DFT results

Crystal & Symmetry & Functional & Remark & Incompressibility [GPa] \\
\hline
KMgSbBr4Cl2 & C2 & PET-OMat-S (machine-learned potential) & - & 13 \\
AgBa2FO2 & R-3m & DFT-PBEsol & - & 50 \\
Cu2H4KRb & F-43m & DFT-PBEsol & doubtful: the cell's symmetry or starting geometry may have kept it from a lower structure & 42 \\
SrTeO4 & C2/c & DFT-PBEsol & - & 73 \\
Ag3Au5Ca2In4Mg2 & Cm & PET-OMat-S (machine-learned potential) & - & 59 \\
Ag2Al9Ti & P4/mmm & DFT-PBEsol & - & 98 \\
Cs2K2Zn4SbP3 & Cm & PET-MAD-S 1.6 (machine-learned potential) & - & 36 \\
Au3Pd4Sn2 & C2/m & PET-OMAD-S (machine-learned potential) & - & 152 \\
RhAuSn2 & P-3m1 & PET-OMAD-S (machine-learned potential) & - & 111 \\
Pd5AgZn4 & P4/mmm & DFT-PBEsol & - & 164 \\
CdHg2Se3TeZn & Cm & Stillinger-Weber (force field) & - & 54 \\
Al2PZr6 & P-62m & DFT-PBEsol & - & 120 \\
CdZn5Se4S2 & P31m & DFT-PBEsol & - & 66 \\
CN2Si3W6 & P2 & DFT-PBEsol & - & 273 \\
In2GaTe2Se & Imm2 & PET-OMAD-S (machine-learned potential) & - & 49 \\
Ni2P2Yb & Fmmm & MACE-MPA-0 (machine-learned potential) & - & 130 \\
Ca4Ir4La3YZn4 & C2 & SevenNet-l3i5 (machine-learned potential) & - & 60 \\
Al3Cu2NiY3 & P-62m & DFT-PBEsol & - & 92 \\
CsRb3Sb4Sr4 & I4mm & DFT-PBEsol & - & 16 \\
BRh4Sc2Zn2 & I4/mmm & DFT-r2SCAN & - & 166 \\
LuSi4Y3 & Cm & DFT-PBEsol & - & 98 \\
GaHf3SiZr & C2 & DFT-PBEsol & - & 133 \\
V4O2HF7 & P1 & DFT-r2SCAN & - & 83 \\
Mg3Zn2SSe4 & C2 & DFT-r2SCAN & - & 58 \\